DD-r2SCANH predicts that CaF2 [Pnma] has an excess of the least direct gap over the band gap by DD-r2SCANH of 0.00 eV.

DD-r2SCANH with spin-orbit coupling gives Zn$_{4}$O(AsO$_{4}$)$_{2}$ [P2$_{1}$/c] an excess of the least direct gap over the band gap by DD-r2SCANH of 0.00 eV.

DD-r2SCANH gives BaNdGaO4 [P212121] (remark: 4f levels left out) an excess of the least direct gap over the band gap by DD-r2SCANH of 0.02 eV.

DD-r2SCANH predicts that ScAl$_{3}$N$_{4}$ [Amm2] has an excess of the least direct gap over the band gap by DD-r2SCANH of 0.26 eV.

DD-r2SCANH with spin-orbit coupling gives La$_{2}$ZnO$_{4}$ [Cmce] an excess of the least direct gap over the band gap by DD-r2SCANH of 0.00 eV.

DD-r2SCANH with spin-orbit coupling predicts that CuCd2GaTe4 [I-42m] has an excess of the least direct gap over the band gap by DD-r2SCANH of 0.00 eV.

DD-r2SCANH with spin-orbit coupling predicts that MgZn$_{2}$Se$_{3}$ [Imm2] has an excess of the least direct gap over the band gap by DD-r2SCANH of 0.00 eV.

DD-r2SCANH with spin-orbit coupling gives Ba2Cu2O3 [C2/m] an excess of the least direct gap over the band gap by DD-r2SCANH of 0.07 eV.

DD-r2SCANH with spin-orbit coupling predicts that Cu$_{2}$InAlTe$_{4}$ [I-42m] has an excess of the least direct gap over the band gap by DD-r2SCANH of 0.02 eV.

DD-r2SCANH predicts that MgO [F-43m] has an excess of the least direct gap over the band gap by DD-r2SCANH of 0.00 eV.

DD-r2SCANH with spin-orbit coupling predicts that Sr$_{4}$Ti$_{3}$O$_{10}$ [I4/mmm] has an excess of the least direct gap over the band gap by DD-r2SCANH of 0.32 eV.

DD-r2SCANH with spin-orbit coupling gives Rb2Pd3S4 [Fmmm] an excess of the least direct gap over the band gap by DD-r2SCANH of 0.14 eV.

DD-r2SCANH predicts that ScAl(BO$_{3}$)$_{2}$ [R-3] has an excess of the least direct gap over the band gap by DD-r2SCANH of 0.32 eV.

DD-r2SCANH with spin-orbit coupling predicts that Rb$_{2}$CdSiSe$_{4}$ [I-42m] has an excess of the least direct gap over the band gap by DD-r2SCANH of 0.00 eV.

DD-r2SCANH with spin-orbit coupling gives ThZnAsN [P4/nmm] an excess of the least direct gap over the band gap by DD-r2SCANH of 0.00 eV.

DD-r2SCANH with spin-orbit coupling gives AsN$_{9}$ [P2$_{1}$/c] an excess of the least direct gap over the band gap by DD-r2SCANH of 0.05 eV.

DD-r2SCANH with spin-orbit coupling predicts that α-Hf$_{2}$O(PO$_{4}$)$_{2}$ has an excess of the least direct gap over the band gap by DD-r2SCANH of 0.19 eV.

DD-r2SCANH with spin-orbit coupling gives Tl4GeS4 [Cc] an excess of the least direct gap over the band gap by DD-r2SCANH of 0.18 eV.

DD-r2SCANH with spin-orbit coupling predicts that Au$_{2}$O$_{3}$ [Fdd2] has an excess of the least direct gap over the band gap by DD-r2SCANH of 0.24 eV.

DD-r2SCANH with spin-orbit coupling gives Zr$_{3}$Sn$_{7}$O$_{20}$ [Cmmm] an excess of the least direct gap over the band gap by DD-r2SCANH of 0.00 eV.

DD-r2SCANH with spin-orbit coupling gives NaY(SeO3)2 [R3] an excess of the least direct gap over the band gap by DD-r2SCANH of 0.18 eV.

DD-r2SCANH with spin-orbit coupling gives AgIn$_{3}$As$_{2}$S$_{2}$ [P-4m2] an excess of the least direct gap over the band gap by DD-r2SCANH of 0.00 eV.

DD-r2SCANH with spin-orbit coupling gives Ag2W2O7 [P-1] an excess of the least direct gap over the band gap by DD-r2SCANH of 0.08 eV.

DD-r2SCANH with spin-orbit coupling predicts that Sc4As2O9 [P1] has an excess of the least direct gap over the band gap by DD-r2SCANH of 0.32 eV.

DD-r2SCANH with spin-orbit coupling gives Al2MoO6 [P42/mnm] an excess of the least direct gap over the band gap by DD-r2SCANH of 0.00 eV.

DD-r2SCANH with spin-orbit coupling gives Cd5OS4 [I-4m2] an excess of the least direct gap over the band gap by DD-r2SCANH of 0.00 eV.

DD-r2SCANH gives LiSiS2 [P2/m] an excess of the least direct gap over the band gap by DD-r2SCANH of 0.05 eV.

DD-r2SCANH predicts that dolomite CaMg(CO$_{3}$)$_{2}$ has an excess of the least direct gap over the band gap by DD-r2SCANH of 0.51 eV.

DD-r2SCANH predicts that AlSiCN [Pmn2$_{1}$] has an excess of the least direct gap over the band gap by DD-r2SCANH of 0.78 eV.

DD-r2SCANH predicts that zinc-blende BeS [F-43m] has an excess of the least direct gap over the band gap by DD-r2SCANH of 2.78 eV.

DD-r2SCANH predicts that KPrTe$_{4}$ [P4/nbm] (remark: 4f levels left out) has an excess of the least direct gap over the band gap by DD-r2SCANH of 0.83 eV.

DD-r2SCANH with spin-orbit coupling gives LaHfSbO6 [P312] an excess of the least direct gap over the band gap by DD-r2SCANH of 0.02 eV.